First-principles data

RPBE//rev-vdW-DF2 gives the reaction COOH* → COH* + O* on Co(0001) (remark: not checked against measurements) a reaction energy for separately adsorbed reactants and products of -0.26 eV.